Computed values

PBEsol on HSE06 geometries run on wurtzite AlN in P63mc, O on N's site next to interstitial H, charge +1, spin 1/2, about Cs symmetry, nucleus: Al with 4 N at 1.88 to 1.90 Å, 3.96 Å from the atom with the most spin, mean of 2 alike (remark: this charge is never the stable one; the isotropic part lacks core polarization) finished: isotropic hyperfine parameter a for ²⁷Al = 30.3 MHz, ²⁷Al anisotropic hyperfine constant b (A∥ = a + 2b) = 3.28 MHz
r2SCAN on HSE06 geometries run on corundum (Al2O3), (O_i + O_i) complex, charge +2, spin 1, about C1 symmetry, nucleus: Al with 6 O at 1.83 to 2.00 Å, 1.86 Å from the atom with the most spin (remark: the isotropic part lacks core polarization) finished: isotropic hyperfine parameter a for ²⁷Al = -8.69 MHz, ²⁷Al anisotropic hyperfine constant b (A∥ = a + 2b) = 0.57 MHz